Simulation summary

r²SCAN predicts that a Si dangling bond (backed by three Si, a model of the Pb1 centre) with added SH near the interface of SiO2 on Si(001) (0.7 Å into the Si from interface 2) (remark: one site in one model; this method missed its lab check) has a S–H bond length in charge state 0 of 1.341 Å, a harmonic wavenumber of the S-H stretching vibration for charge state 0 of 2679 cm-1, a fundamental S-H stretch frequency (anharmonic), charge state 0 of 2579 cm-1, a harmonic S–deuterium stretch wavenumber, q = 0 of 1924 cm-1 and a ν<sub>anh</sub>(S-D), charge 0 of 1872 cm-1.
PBE0-D3(BJ) gives gaseous B(nPr)Cl2 a μ of 1.55 D, an E(HOMO) of -8.83 eV, a calculated HOMO/LUMO gap, ΔE<sub>H</sub>-L of 7.60 eV, a ZPE of 263.5 kJ mol⁻¹, a S⦵(298 K) of 369 J/(mol K) and a harmonic frequency of the mode with the highest IR intensity of 937 cm-1.
CCSD(T)//ωB97X-D3(BJ) gives the gas-phase ion-pair formation e⁻ + SbH2(NEtMe) → SbH2⁻ + NEtMe⁺ (rearranged) + e⁻ (remark: not checked against measurements) a thermodynamic energy threshold E<sub>thr</sub> at 0 K of 5.94 eV.
ωB97X-D3(BJ) predicts that gaseous TaF3Cl2⁻ (doublet, anion of: dichlorotrifluorotantalum) has a charge on the Ta atom from Hirshfeld population analysis (HPA) of 0.58 e, a lowest F Hirshfeld atomic charge of -0.28 e, a max. Hirshfeld charge on one F atom of -0.26 e, a partial charge per Cl atom (Hirshfeld) of -0.38 e, a Hirshfeld spin population on the Ta atom of 0.80 and a lowest Hirshfeld spin population on a single F atom of 0.00.
DD-PBE0 on HSE06 geometries gives Ge on Si's site next to interstitial Co in diamond cubic Si (Fd-3m) (charge +1, spin 1, about C2v symmetry, nucleus: Si with 3 Si at 2.35 Å and 1 Ge at 2.39 Å, 4.58 Å from the atom with the most spin, mean of 2 alike) (remark: the isotropic part lacks core polarization) a ²⁹Si Fermi contact term of -3.54 MHz and an A<sub>dip</sub>(²⁹Si) (A∥ = A<sub>iso</sub> + 2A_dip) of -0.80 MHz.
PBEsol on HSE06 geometries predicts that the (C<sub>N</sub>–O<sub>i</sub>) defect complex in β-Si<sub>3</sub>N<sub>4</sub> (charge 0, spin 1/2, on the N site with 3 Si at a mean 1.74 Å, about Cs symmetry, nucleus: Si with 4 N at 1.73 to 1.74 Å, 4.81 Å from the atom with the most spin, mean of 2 alike) (remark: the isotropic part lacks core polarization) has a ²⁹Si Fermi contact term of -5.70 MHz and an A<sub>dip</sub>(²⁹Si) (A∥ = A<sub>iso</sub> + 2A_dip) of -0.68 MHz.
HSE06 on r²SCAN geometries gives a Zn atom (bonded to 4 O at 1.93 to 2.11 Å) in low-density a-InGaZnO<sub>4</sub> (ρ = 5.53 g/cm³) (defect-free, quenched sample 6) (remark: such values missed their lab check; a learned potential made the glass) a ⁶⁷Zn quadrupole coupling constant (C_Q) of 26.3 MHz.
ωB97M-V/C-PCM//B3LYP-D4 gives aqueous Si-Cl bond breaking on post-halogen-etch Si (Si(SiH<sub>3</sub>)<sub>3</sub>-Cl cluster) with NH<sub>3</sub> as the attacking species (3 further explicit waters, etchant at 1 mol/L, associative path) (remark: this method missed its lab check; no saddle was found, so a constrained structure stands in for it) a ΔG of TS2 vs. separated reactants (Si–Cl cleavage, 25 °C) of 42.4 kJ mol⁻¹.